DFT results

r²SCAN predicts that the point defect Pb_In (site 3 of 3) in Ca2In8Sn intermetallic (space group Cmmm, No. 65) (1 out of 24) has a density of states within about 0.4 eV of the Fermi level of 0.468 states/eV per atom. GGA-PBEsol gives the neutral point defect Nb_Sn in K2NbSnO6 (potassium niobium tin oxide) (space group Fm-3m, No. 225) (40-atom host supercell) a density of states within about 0.4 eV of the Fermi level of 0.417 states/eV per atom. GGA-PBEsol gives the point defect Ni_Rh in TiRhAl5 intermetallic (space group P4/mmm, No. 123) (1 out of 4) a density of states within about 0.4 eV of the Fermi level of 0.428 states/eV per atom. SOGGA gives the point defect In_Ni in CrB-type nickel monoboride (1 out of 12) a density of states within about 0.4 eV of the Fermi level of 0.390 states/eV per atom. AM05 predicts that the point defect Sb_Cr (site 1 of 2) in chrome carbide (space group Cmcm, No. 63) (1 out of 18) has a density of states within about 0.4 eV of the Fermi level of 0.800 states/eV per atom. r²SCAN gives Sn substituting for Si (6-fold site) in Ni3Si4 (space group R-3m) (1 in 16) a density of states within about 0.4 eV of the Fermi level of 0.297 states/eV per atom. LDA predicts that Sb substituting for W (site 2 of 2) in W2MoVSe8 (space group Pmm2) (1 in 4) has a density of states within about 0.4 eV of the Fermi level of 0.484 states/eV per atom. OFR2 predicts that a neutral Sc interstitial in Sc2ZrGaN (space group P4/mmm) (40-atom cell) has a density of states within about 0.4 eV of the Fermi level of 0.586 states/eV per atom. LDA predicts that Ta4VPd intermetallic (space group Amm2, No. 38) has a density of states within about 0.4 eV of the Fermi level of 0.955 states/eV per atom. GGA-PBEsol gives the point defect W_Mo (next to 3 C and 3 N) in Mo3RuC2N2 (space group P-3m1, No. 164) (1 out of 12) a density of states within about 0.4 eV of the Fermi level of 0.558 states/eV per atom. rVV10 predicts that Hf4PtSe6Te4 (space group P3m1) has a density of states within about 0.4 eV of the Fermi level of 0.236 states/eV per atom. mBEEF gives ordered Sn1.25Si0.75GeC (space group Cm, No. 8) a density of states within about 0.4 eV of the Fermi level of 0.059 states/eV per atom. GGA-PBEsol gives the point defect Pt_Rh (next to 12 Rh) in RuRh intermetallic (space group P-3m1, No. 164) (Pt doping level: 25%) a density of states within about 0.4 eV of the Fermi level of 1.181 states/eV per atom. WC gives the point defect Pb_Al (next to 10 Al and 2 Ta) in TaAl7 intermetallic (space group Fm-3m, No. 225) (1 out of 56) a density of states within about 0.4 eV of the Fermi level of 0.598 states/eV per atom. GGA-PBEsol gives Sr2CoO2Cl2 (space group I4/mmm, No. 139) a density of states within about 0.4 eV of the Fermi level of 0.427 states/eV per atom, a spin polarisation near the Fermi level of -80.08 % and a largest spin moment on one atom of 2.010 μB. HSE gives the neutral point defect Y_Ba in Ba2YAg3Bi4 intermetallic (space group P-4m2, No. 115) (30-atom host supercell) a density of states within about 0.4 eV of the Fermi level of 0.351 states/eV per atom. r²SCAN predicts that the point defect Hg_Zn in Sc4AgZn2In intermetallic (space group R-3m, No. 166) (1 out of 8) has a density of states within about 0.4 eV of the Fermi level of 0.756 states/eV per atom. HSE predicts that the neutral point defect V_S in ordered CdS0.25Se0.75 (space group C2/m, No. 12) (32-atom host supercell) has a density of states within about 0.4 eV of the Fermi level of 0.102 states/eV per atom. GGA-PBEsol gives the neutral point defect Au_Pd (4-fold site) in Ba2Pd3AuSn4 intermetallic (space group P-4m2, No. 115) (30-atom host supercell) a density of states within about 0.4 eV of the Fermi level of 0.516 states/eV per atom. LDA predicts that the neutral point defect H_i in Mg14YSc intermetallic (space group P4/mmm, No. 123) (64-atom host supercell) has a density of states within about 0.4 eV of the Fermi level of 0.460 states/eV per atom. rVV10 gives the point defect O_S (site 1 of 2) in ordered ZrS0.5Se1.25Te0.25 (space group P3m1, No. 156) (1 out of 6) (remark: doubtful) a density of states within about 0.4 eV of the Fermi level of 0.215 states/eV per atom. HSE predicts that the point defect Se_S (site 2 of 2) in ordered Hf0.5Zr1.5S3 (space group C2/m, No. 12) (1 out of 18) (remark: doubtful: the cells may differ in a second way, such as a distortion that only some of them made, so their differences needn't come from the stated change) has a density of states within about 0.4 eV of the Fermi level of 0.253 states/eV per atom. TM predicts that W2FeB2 (tungsten iron boride) (space group P4/mbm, No. 127) has a density of states within about 0.4 eV of the Fermi level of 0.441 states/eV per atom, a spin polarisation near the Fermi level of -24.19 % and a largest spin moment on one atom of 1.617 μB. GGA-PBEsol predicts that the point defect Si_Ga in Au2Ga2Sn intermetallic (space group P63/mmc, No. 194) (1 out of 12) has a density of states within about 0.4 eV of the Fermi level of 0.320 states/eV per atom. r²SCAN gives the point defect Ti_Nb in Nb2Mo2C3 (niobium molybdenum carbide) (space group C2/m, No. 12) (1 out of 8) a density of states within about 0.4 eV of the Fermi level of 0.398 states/eV per atom. GGA-PBEsol gives V8SO15 (space group Imm2) a density of states within about 0.4 eV of the Fermi level of 0.539 states/eV per atom, a spin polarisation near the Fermi level of 65.41 % and a largest spin moment on one atom of 0.930 μB. GGA-PBEsol predicts that the point defect Cd_In (13-fold site) in In8GaSn6 intermetallic (space group R-3, No. 148) (1 out of 16) has a density of states within about 0.4 eV of the Fermi level of 0.482 states/eV per atom. optB88-vdW predicts that YAu4 intermetallic (space group C2/m, No. 12) has a density of states within about 0.4 eV of the Fermi level of 0.280 states/eV per atom. r²SCAN gives Hf3AlN (space group Cmcm) a density of states within about 0.4 eV of the Fermi level of 0.462 states/eV per atom. optB88-vdW predicts that a neutral Al-on-V antisite (site 1 of 2) in MgV4AlC2 (space group P-6m2) (32-atom cell) has a density of states within about 0.4 eV of the Fermi level of 0.638 states/eV per atom. r²SCAN+rVV10 predicts that L12 VIr3 has a density of states within about 0.4 eV of the Fermi level of 0.576 states/eV per atom. GGA-PBEsol gives a neutral In vacancy in Sc3CoIn2 (space group P4/mmm) (24-atom cell) a density of states within about 0.4 eV of the Fermi level of 0.719 states/eV per atom, a spin polarisation near the Fermi level of -5.73 %, a net spin moment of the cell of 0.755 μB and a largest spin moment on one atom of 0.785 μB.